Computed values

Crystal; Space group; Theory; Remark; Result
rhombohedral Zn3Al2SeS5; R3; DFT-r2SCAN; signs depend on the cell's orientation; "piezo coefficient d11 0.2 pC/N; piezo coefficient d14 0.9 pC/N; piezo coefficient d15 -4.9 pC/N; piezo coefficient d22 -0.1 pC/N; piezo coefficient d31 -1.2 pC/N; piezo coefficient d33 1.8 pC/N"
triclinic Mg2B2O5; -; DFT-r2SCAN; -; "O rms displacement from equilibrium along a, ⟨u_a²⟩^(1/2), at 298 K 0.089 Å; square root of the b-axis mean-square displacement of O at 298 K 0.073 Å; √⟨u_c²⟩ of O at 298 K 0.073 Å"